Simulation summary

* monoclinic Cs3KAg2Bi2 (Pm): PBE volume 44.0 Å³/atom